Calculated properties

amorphous SiO2 with 4.1 OH/nm², band of the C-C stretch of CH3 bonded to C (mixed with the N-C stretch of CH3 bonded to N; the higher in wavenumber of 2 such; one mode per cell) at the reacting site before the step O-H* + O-Hf(NEtMe)3* → (O)2Hf(NEtMe)2* + HNEtMe (earlier: Hf(NEtMe)4 binds at O-H and loses NEtMe as HNEtMe), cell area 1.5 nm²
functional: rev-vdW-DF2
remark: not checked against measurements; one small patch, and a learned potential made the glass
IR intensity per cell with the field normal to the surface: 3.5 km/mol

β-Si3N4(0001) with 6.0 NH2 and 6.0 NH per nm², band of the rock of CH2 bonded to C and N (mixed with the rock of CH3 bonded to C; the lower in wavenumber of 2 such; one mode per cell) at the reacting site after the step N-Hf(NH2)(NEtMe)2* + NH3 → N-Hf(NH2)2(NEtMe)* + HNEtMe (earlier: Hf(NEtMe)4 binds at N-H and loses NEtMe as HNEtMe, then NH3 replaces the grafted group's NEtMe with NH2, releasing HNEtMe), 1.5 nm² cell
functional: PBEsol
remark: not checked against measurements; the product may have lower forms; rough, from few k-points
sum of the two in-plane components of the infrared intensity per cell: 0.7 km/mol